Computed values

[DFT-PBEsol] tetragonal SrMoO₄, +1.5% biaxial (001) strain at constant perpendicular cell length: lowest Γ-point phonon frequency excluding acoustic modes (imaginary reported as negative) = 93.95 cm-1, orientationally averaged electronic relative permittivity ε_r,∞ = 3.667, directionally averaged long-wavelength refractive index = 1.915, double refraction (n_e − n_o) = 0.003; vs experiment: unstrained SrMoO4 (scheelite, I41/a): refractive index 1.94 (single crystal)